DFT results

Li2La3Ga2Ge3O5 (R-3m)
functional: r2SCAN
net magnetic moment μ: 0.00 μB per atom

CsInO (Fmmm)
functional: r2SCAN
net magnetic moment μ: 0.00 μB per atom

4H-AlN (P63mc)
functional: r²SCAN+rVV10
net magnetic moment μ: 0.00 μB per atom

LiPd2Ga (P4/mmm)
functional: r2SCAN
net magnetic moment μ: 0.00 μB per atom

Ba₃PdO₄ (#47)
functional: r²SCAN+rVV10
net magnetic moment μ: 0.00 μB per atom

Ti₂Nb₂In (#129)
functional: r2SCAN
net magnetic moment μ: 0.00 μB per atom

La2O2(O2) (Immm)
functional: r²SCAN+rVV10
net magnetic moment μ: 0.00 μB per atom

ScPtAl (#63)
functional: BEEF-vdW
net magnetic moment μ: 0.00 μB per atom

TiNb2C3 (I4/mmm)
functional: r2SCAN
net magnetic moment μ: 0.00 μB per atom

TaW₂B (#63)
functional: PBEsol
net magnetic moment μ: 0.00 μB per atom

V₃CoBe₃B₂ (#189)
functional: r2SCAN
net magnetic moment μ: 0.00 μB per atom

Co₄Pt₅ (#139)
functional: r2SCAN
net magnetic moment μ: 1.12 μB per atom

ThSn2N (Cmcm)
functional: r²SCAN+rVV10
net magnetic moment μ: 0.00 μB per atom

ScPt3B (P4mm)
functional: PBEsol
net magnetic moment μ: 0.00 μB per atom

Sc3Zr5N8 (R-3m)
functional: r2SCAN
net magnetic moment μ: 0.00 μB per atom

Fe₈OsAl₆Si₉ (#2)
functional: r2SCAN
net magnetic moment μ: 0.00 μB per atom